Gd2NiIr3Si4 (P-4m2) by r2SCAN -> largest atom-resolved magnetic moment 7.09 μ_B, magnetization 0.00 T, absolute spin polarisation at the Fermi level 0.0 %, energy change from FM to the most stable non-FM ordering -9 meV per magnetic atom